{"formula": "cubic cobalt metal", "sg": "Fm-3m, #225", "case": "tin impurity atom on the (111) facet, unreconstructed, with the B step (close-packed, with a triangular microfacet), on the vicinal (332) surface with terraces 11.3 Å wide, one Sn per 7.3 Å of step, with Sn attached to the step as an adatom", "xc": "GGA-PBEsol", "Sn site moment, m(Sn) [μ_B]": 0.1}